First-principles data

According to GGA-PBEsol, an O-for-N substitution in Ti4InBiN2 (space group P-6m2) (substituted fraction x = 1/8) has a substitution energy E_sub of -1.0 eV.
According to r2SCAN+SOC, a Hf3Pt2PdZnIn2(010) slab (space group Amm2) (slab thickness = 19.3 Å) has an electron work function of 4.3 eV.
At the SCAN+rVV10 level, a Zr-for-Hf substitution (13-fold site) in Hf3Pd4Ge2Si2 (space group C2/m) (substituted fraction x = 1/9) shows a N(E) within ~0.4 eV of EF of 0.303 states/eV per atom.
At the GGA-PBEsol level, a neutral Ge monovacancy in Ti3Nb2Ge3 (space group P63/mcm) (32-atom host supercell, chemical potentials taken from the elemental phases) shows a formation energy of 3.9 eV.
At the GGA-PBEsol level, the neutral He interstitial in Fe15Co (space group Pm-3m) (32-atom supercell) shows a N(E) within ~0.4 eV of EF of 0.886 states/eV per atom, a near-EF spin polarization of 24.84 %, a total spin magnetic moment of the cell of 69.75 μ_B and a maximum local spin moment of 2.357 μ_B.
According to GGA-PBEsol, a Mg-for-Sr substitution in orthorhombic perovskite SrSnO3 (space group Pnma) (substituted fraction x = 1/8) has a calculated max. energy gap near EF of 2.025 eV and a calculated E_LUMO − E_HOMO of 2.025 eV. Measurements on undoped SrSnO3 (perovskite, Pnma) find an optical gap of 4.06 eV.
At the BLYP+D3(BJ) level, Ba2ZnSeO6 (space group Fm-3m) shows an average volume per atom of 13 Å³ per atom.
According to GGA-PBEsol, CoPd4Ni3 (space group P3m1) has an elastic modulus C13 of 137.7 GPa, an elastic modulus C33 of 345.1 GPa, an elastic modulus C44 of 55.17 GPa, a maximum local spin moment of 1.902 μ_B, a Poisson's ratio (Hill) of 0.345 and a vL (polycrystal) of 5.348 km/s.
According to r2SCAN+SOC, a Mg2LaPt2(100) slab (space group I4/mmm) (slab thickness = 8.1 Å) (remark: doubtful) has a N(E) within ~0.2 eV of EF of 0.425 states/eV per atom.
At the PBEsol+D3(BJ) level, Sr2InGaO5 (space group Ima2) (remark: doubtful: it includes the strain energy of another functional's geometry) shows a formation energy from the elements of -2.4 eV per atom.
According to MACE-MPA-0 (machine-learned potential), Co4NiIn5 (space group P4/mmm) has an average volume per atom of 15 Å³ per atom.
At the r²SCAN level, a Mg-for-Sc substitution (8-fold site) in Sc3Pd4Ag (space group R-3m) (substituted fraction x = 1/12) shows a unit cell dimension a of 4.600 angstrom, a lattice constant c of 22.42 angstrom, an average of the 8 shortest interatomic distances from the doping site of 2.772 angstrom and an atomic volume change ΔΩ/Ω0 of -0.652 %.